Task: estimate the PBE0-D3(BJ)/SMD//B3LYP-D4 with no outer waters result for the aqueous equilibrium [AsO2(OH)2]⁻ + H3PO4 ⇌ [As(HPO4)(OH)4]⁻ (ligand, in any protonation state: phosphate) (remark: not checked against measurements, and ωB97M-V/SMD's mean absolute error on binding constants is 8.1 log units).
Answer: log10 equilibrium constant (25 °C) 1.7